DFT results

| formula | space group | case | functional | result |
|---|---|---|---|---|
| YLuO3 | P63/mmc | -3.6% axial strain in the [0001] direction | MACE-MPA-0 (machine-learned potential) | energy relative to the unstrained structure 10.38 meV per atom; σ_uniaxial (tensile > 0) -6.190 GPa |
| D023 HfAl3 | I4/mmm | -2% uniaxial strain along [001] | PET-OMat-S (machine-learned potential) | energy relative to the unstrained structure 3.314 meV per atom; σ_uniaxial (tensile > 0) -2.973 GPa |
| Sc4InN5 | I4/m | +2% (001) biaxial strain, out-of-plane dimension fixed | DFT (PBEsol) | energy relative to the unstrained structure 12.85 meV per atom; ⟨σ∥⟩ (tension positive) 8.614 GPa |
| cubic SrTiO3 | - | +1.5% strain along [111], no Poisson relaxation | DFT-LDA | energy relative to the unstrained structure 2.839 meV per atom; σ_uniaxial (tensile > 0) 5.203 GPa |
| ZrSi | P63/mmc | +1.6% (0001) biaxial strain, out-of-plane dimension fixed | PET-OMat-S (machine-learned potential) | energy relative to the unstrained structure 6.976 meV per atom; ⟨σ∥⟩ (tension positive) 3.276 GPa |
| MnFe2CoNi8 | C2/m | +1% axial strain in the [100] direction | SevenNet-0 (machine-learned potential) | energy relative to the unstrained structure 0.574 meV per atom; σ_uniaxial (tensile > 0) 1.668 GPa |
| Si3C5 | P-43m | -2.25% biaxial strain in the (001) plane, other dimensions held | SevenNet-l3i5 (machine-learned potential) | energy relative to the unstrained structure 19.33 meV per atom; ⟨σ∥⟩ (tension positive) -15.29 GPa |
| Sn2Ge3 | R-3m | -1.6% equibiaxial strain in (0001) | GFN1-xTB (tight binding) | energy relative to the unstrained structure 4.286 meV per atom; ⟨σ∥⟩ (tension positive) -1.573 GPa |
| Ag6GaSb | Pmm2 | -1.5% axial strain in the [100] direction | SevenNet-l3i5 (machine-learned potential) | energy relative to the unstrained structure 0.437 meV per atom; σ_uniaxial (tensile > 0) -0.509 GPa |
| TaNbO5 | Pmn21 | -0.75% equibiaxial strain in (010) | PET-MAD-S 1.6+D3(BJ) (machine-learned potential) | energy relative to the unstrained structure 1.914 meV per atom; ⟨σ∥⟩ (tension positive) -3.035 GPa |
| Ag2InSn | Cmmm | +2% biaxial strain in the (010) plane, other dimensions held | PET-MAD-S 1.6 (machine-learned potential) | energy relative to the unstrained structure 6.644 meV per atom; ⟨σ∥⟩ (tension positive) 2.415 GPa |
| MoSTe | R3m | -0.8% biaxial strain in the (0001) plane | rev-vdW-DF2 | energy relative to the unstrained structure 1.851 meV per atom; ⟨σ∥⟩ (tension positive) -1.644 GPa |